Computed values

Task: estimate the r²SCAN result for Zr substituting for Hf in HfVMn4 [F-43m] (1 in 4) (remark: doubtful).
Answer: substitutional energy 0.13 eV

Task: estimate the r²SCAN result for LaPd2Hg2 [Fmmm].
Answer: a-axis lattice constant 5.969 angstrom, unit cell dimension b 5.965 angstrom, lattice parameter c 12.61 angstrom, density ρ 11.14 g/cc, ⟨d_NN⟩ 2.813 angstrom and mean bond length at the Hg site for 8-fold coordination 2.896 angstrom

Task: estimate the r²SCAN result for orthorhombic SrCaMgAsSb (100) [Cmc2_1, #36] (9.0 Å film).
Answer: IP 3.80 eV

Q: What does r²SCAN give for an iron atom occupying a zinc lattice site in hexagonal Sc4ZnN3 [P6_3/mmc, #194] (25% Fe) (remark: doubtful: the run may have ended in a false, metastable or unconverged electronic or spin state)?
A: The degree of spin polarisation around E_F is -4.69 % and the total magnetization of the cell is 1.438 μ_B.